Calculated properties

compound; system; functional; remark; thermodynamic transition level ε(+3/+1) relative to the 4H-SiC valence band maximum [eV]; thermodynamic transition level ε(+2/+1) relative to the 4H-SiC valence band maximum [eV]; thermodynamic transition level ε(0/-1) relative to the 4H-SiC valence band maximum [eV]
O on C's site with added H near the interface of nitrided SiO2 on the polar faces of 4H-SiC; 6.8 Å into the 4H-SiC from interface 1, the Si face, (0001), of 4H-SiC against nitrided SiO2; DFT (r2SCAN); "one site in one model; one charge is only metastable; the passivant doesn't stay bonded at the defect; the same calculation in HSE06 missed its lab check"; -0.03; -1.17; 2.74